DFT results

Q: What does the study of doping limits (r2SCAN, against HSE06's band edges) give for PbAsO₂Cl (P2₁2₁2₁)?
A: The n-type Fermi-level pinning position below the conduction band edge is 1.55 eV and the p-type dopability limit above the valence band edge is 1.34 eV.

Q: What does the study of doping limits (r2SCAN, against HSE06's band edges) give for GeSi₉ (R3̄m)?
A: The n-type Fermi-level pinning position below the conduction band edge is -1.13 eV and the p-type dopability limit above the valence band edge is -1.61 eV.

Q: What does the study of doping limits (r2SCAN+rVV10, against HSE06's band edges) give for BiSbSe₃ (P2₁/c)?
A: The n-type Fermi-level pinning position below the conduction band edge is 0.07 eV.

Q: What does the study of doping limits (r2SCAN, against HSE06's band edges) give for Ba3V2O8 (R-3m)?
A: The n-type Fermi-level pinning position below the conduction band edge is -0.10 eV.

Q: What does the study of doping limits (r2SCAN+rVV10, against HSE06's band edges) give for Mg12C15H16Br24 (P3)?
A: The n-type Fermi-level pinning position below the conduction band edge is 0.68 eV.

Task: estimate the the study of doping limits (r2SCAN, against HSE06's band edges) result for Cu4Ti3O8 (R-3m).
Answer: n-type Fermi-level pinning position below the conduction band edge 1.19 eV

Task: estimate the the study of doping limits (r2SCAN+rVV10, against HSE06's band edges) result for Li₄CdGe₂Te₂Se₅ (Cc).
Answer: n-type Fermi-level pinning position below the conduction band edge 1.07 eV, p-type dopability limit above the valence band edge 0.97 eV and lower of the two doping limits, each measured into the gap from its band edge 0.97 eV

Task: estimate the the study of doping limits (r2SCAN, against HSE06's band edges) result for silver tantalate (R3̄c).
Answer: n-type Fermi-level pinning position below the conduction band edge 1.73 eV